Calculated properties

| compound | symmetry | functional | result |
|---|---|---|---|
| LiRh4In3 | I4/mmm | r²SCAN | bare conduction-electron plasma energy E_p 5.42 eV; ħω of the lowest plasmon 12.49 eV; plasmonic figure of merit −ε′/ε″ at 633 nm 0.02; fraction of incident sunlight absorbed by an opaque specimen 42 %; visible light transmittance of a 10 nm film 25 %; hyperbolic bandwidth 0.00 eV |
| MgFeRh | P4/nmm | r²SCAN | mean Bader atomic volume of magnesium 7.5 Å³; mean Bader atomic volume of iron 11.4 Å³; mean Bader atomic volume of rhodium 26.2 Å³ |
| Y12Ru6Sn | Im-3 | r²SCAN | magnetic moment per atom 0.1 μ_B/atom |
| Sc3SnSe2 | Immm | r²SCAN | shortest Sc–Se distance 2.77 Å; shortest Sc–Sn distance 2.82 Å |
| FeAu2F8 | P21/c | r2SCAN+U | absolute value of the spin moment μ_S at the Fe site (SOC included) 3.99 Bohr magnetons; absolute value of the spin moment μ_S at the Au site (SOC included) 0.21 Bohr magnetons; total spin magnetic moment with spin-orbit coupling 4.02 μB per formula unit |
| Cs4PbO3 | P21 | r2SCAN+SOC | valence-band spin splitting 13 meV; valence-band spin-splitting strength α_v 0.10 eV Å; conduction-band spin splitting Δ_c 8 meV; conduction-band spin-splitting coefficient α 0.05 eV Å |
| Zr3AlC2 MAX phase | - | r²SCAN | electric field gradient V_zz at Al -5.22 ×10²¹ V/m²; Al quadrupolar asymmetry parameter η_Q 0.00; magnitude of e²qQ/h at the Al site 18.5 MHz; highest-frequency Al NQR line 5.55 MHz; electric field gradient V_zz at C 0.48 ×10²¹ V/m²; C quadrupolar asymmetry parameter η_Q 0.00 |
| MgBi2 | Cmcm | r2SCAN+rVV10 | DOS(E_F) 0.52 per eV per atom |
| ZnRhF6 | R-3 | r²SCAN | local magnetic moment on Rh 0.58 Bohr magnetons; local magnetic moment on F 0.04 Bohr magnetons |
| Li6NBr2Cl | I4/m | r²SCAN | magnitude of e²qQ/h at the Br site 34.6 MHz; highest-frequency Br NQR line 17.3 MHz; electric field gradient V_zz at Cl -0.067 ×10²¹ V/m²; Cl quadrupolar asymmetry parameter η_Q 0.00; magnitude of e²qQ/h at the Cl site 0.132 MHz; highest-frequency Cl NQR line 0.066 MHz |
| LaIrSi | P63/mmc | r²SCAN | bare conduction-electron plasma energy E_p 4.30 eV; lowest unscreened intraband plasma energy over electric-field directions 3.44 eV; ħω of the lowest plasmon 14.76 eV; plasmonic figure of merit −ε′/ε″ at 633 nm 0.01; fraction of incident sunlight absorbed by an opaque specimen 42 %; visible light transmittance of a 10 nm film 34 % |
| Mg2AgAl2 | C2/m | r²SCAN | rigidity modulus 23.7 GPa; E 63.4 GPa; Poisson coefficient 0.34; ρ_calc 3.78 g cm⁻³; B 62.6 GPa; Ranganathan–Ostoja-Starzewski anisotropy index 4.2 |